crystal, space group, theory, result, experiment
NbMn2B4, Immm, "PBEsol+DMFT at 600 K with a fixed double counting, paramagnetic", band gap of the paramagnetic state from DMFT 0.0 eV; largest single-axis instantaneous local moment from dynamical mean-field theory 2.49 μ_B; long-lived local magnetic moment (DMFT) 1.73 μ_B, -
Fe3O10Sr4, I4/mmm, r²SCAN, B0 145 GPa, -
face-centered cubic Rh, -, r²SCAN, density 12.46 g/cm3; energy above the convex hull of competing phases 0 meV per atom; E_coh 5.44 eV/atom; DOS at EF 1.24 per eV per atom, "density = 12.41 g/cm³ (wrought metal), cohesive energy = 556 kJ/mol (enthalpy of atomization)"
AlLiNi3O5 (010), Cm, r²SCAN, ionization potential (IP) 4.82 eV, -